Formula & Space group & Case & Functional & Result \\
\hline
Hf6C5 & C2/m & +1.6% biaxial strain in the (001) plane & DFT (PBEsol) & distance from hafnium to the furthest atom in its first coordination sphere 2.361 Å; perpendicular strain ε⊥ along the (001) normal -0.841 % \\
Hf3TiNb2N6 & No. 12 & uniaxial strain ∥ [001]: -1.5% & r2SCAN meta-GGA & distance from hafnium to the furthest atom in its first coordination sphere 2.229 Å; average Poisson strain 0.405 % \\